Simulation summary

| Crystal | Case | Theory | Remark | Result |
|---|---|---|---|---|
| amorphous SiO2 film surface with an areal OH density of 4.1/nm² | reaction O-H* + HfCl4 → O-HfCl3* + HCl at a full inhibitor layer of HCOOH (bound by HCOOH + OH* → CHO2* + H2O; 4.1 per nm²), less one molecule per cell,, 1.45 nm² cell, gas at 10 Pa | transition-state theory on ωB97M-V//r2SCAN+rVV10 | not checked against measurements; one patch of a glass that a learned potential made; the slab has a lower form; with estimated vibrations | E_a(from adsorbed state, 250 °C) in the Arrhenius rate law 0.59 eV; base-10 logarithm of the unimolecular rate constant from the adsorbed state in s⁻¹ at 250 °C 7.4; lg(k_rev/s⁻¹), T = 250 °C 9.8; k_B T² d ln k_des/dT for the gaseous product at 250 °C 0.31 eV; lg(k_des/s⁻¹) for gaseous product desorption, T = 250 °C 12.6; log10 γ (γ = reaction probability per collision) at 250 °C 0.0 |
| a-Si3N4 with 4.3 NH2/nm² and 4.3 NH/nm² | reaction [C5HF6O2]* + Mo(CO)6 → [C5HF6O2]Mo(CO)5* + CO at a full inhibitor layer of hexafluoroacetylacetone (enol) (bound by Hhfac + NH2* → C5HO2F6* + NH3; 1.7 per nm²), less one molecule per cell,, 1.16 nm² cell, gas at 10 Pa | transition-state theory on rev-vdW-DF2//r2SCAN+rVV10 | not checked against measurements; its edge-sharing tetrahedra may be unusually reactive; one patch of a glass that a learned potential made; the slab has a lower form; with estimated vibrations | E_a(from adsorbed state, 250 °C) in the Arrhenius rate law 1.50 eV; base-10 logarithm of the unimolecular rate constant from the adsorbed state in s⁻¹ at 250 °C -1.4; lg(k_rev/s⁻¹), T = 250 °C 8.2; log10 γ (γ = reaction probability per collision) at 250 °C -13.5 |
| bare ruthenium(0001) | reaction PhSH → SPh* + H* (by S-H scission; PhSH = benzenethiol), 1.01 nm² cell, gas at 10 Pa | transition-state theory on r2SCAN+rVV10 | this method missed its lab check on sticking probabilities; the saddle may be that of another motion | E_a(from adsorbed state, 250 °C) in the Arrhenius rate law 0.28 eV; log10 of the prefactor of the reaction from the adsorbed state in s⁻¹ at 250 °C 12.5; base-10 logarithm of the unimolecular rate constant from the adsorbed state in s⁻¹ at 250 °C 9.8; lg(k_rev/s⁻¹), T = 250 °C -3.2; log10 γ (γ = reaction probability per collision) at 250 °C 0.0 |